{"formula": "VFe2Pd6", "sg": "Fmmm", "case": "-2% uniaxial strain along [001]", "xc": "PBEsol+DMFT", "calculated bandgap energy [eV]": 0.0}
{"formula": "HgMgTe4Zn2", "sg": "Amm2, No. 38", "case": "ε_biax = -2% in the (010) plane", "xc": "r²SCAN", "strain energy [meV atom⁻¹]": 6.601, "avg. in-plane stress (+ = tension) [GPa]": -1.639}